Simulation summary

r2SCAN+U+rVV10 gives KMnO2 (C2/m) a theoretical least direct gap of 2.48 eV.
r2SCAN+rVV10 gives CuMnO2 (C2/m) a density of 5.53 g/cm³, an energy above competing phases of 7 meV/atom and a cohesive energy of 4.87 eV/atom. Measurements on it find a density of 5.49 g/cm³ (crednerite, calculated from cell).